[r²SCAN] YAl₃N₄ [Cm, #8], W_Al, an ordered alloy, on the 2a site with 4 N neighbours at a mean 1.96 Å: Bader charge of the W atom in charge state +3 = 2.44 e, Bader charge of the W atom in charge state +2 = 2.10 e, Bader charge of the W atom in charge state 0 = 1.32 e, Bader charge of the W atom in charge state -1 = 0.95 e